## Si2CGe [Pmm2]
optB88-vdW results
density of states within about 0.2 eV of the Fermi level: 0.057 states/eV per atom

## orthorhombic HfTi2TaSi4 (hafnium titanium tantalum silicide) [Pmmm, No. 47], at 12 GPa
r²SCAN results
density of states within about 0.2 eV of the Fermi level: 0.490 states/eV per atom

## rhombohedral ZrNb3N4 (zirconium niobium nitride) [R-3m, No. 166], at 2 GPa
DFT-LDA results
remark: doubtful
density of states within about 0.2 eV of the Fermi level: 0.455 states/eV per atom

## cubic LiPt7 intermetallic [Fm-3m, No. 225]
GGA-PBEsol results
density of states within about 0.2 eV of the Fermi level: 1.061 states/eV per atom
shear modulus (Hill average): 94.82 GPa
Young's modulus (Hill average): 253.2 GPa
elastic constant C11: 347.7 GPa
elastic constant C12: 210.3 GPa
elastic constant C44: 117.7 GPa

## cubic CoNiSi (cobalt nickel silicide) [F-43m, No. 216], on the lattice of PtNiSi
r²SCAN results
density of states within about 0.2 eV of the Fermi level: 1.058 states/eV per atom
mean Fermi velocity: 3.126 10⁵ m/s
spin polarisation near the Fermi level: -59.14 %
largest spin moment on one atom: 1.929 μB

## hexagonal TaTiAl6 intermetallic [P-6m2, No. 187]
optB88-vdW results
density of states within about 0.2 eV of the Fermi level: 0.595 states/eV per atom

## tetragonal V3PdCu3Mg intermetallic [P4mm, No. 99], +1.2% biaxial strain in the (001) plane
DFT-LDA results
remark: doubtful: the average over energy may be far from the value at the Fermi level itself, and can even change the other way
density of states within about 0.2 eV of the Fermi level: 0.608 states/eV per atom

## cubic Ni2CuSn intermetallic [F-43m, No. 216]
GGA-PBE results
density of states within about 0.2 eV of the Fermi level: 0.578 states/eV per atom
mean Fermi velocity: 5.978 10⁵ m/s
elastic constant C11: 139.1 GPa
elastic constant C12: 148.3 GPa
elastic constant C44: 82.81 GPa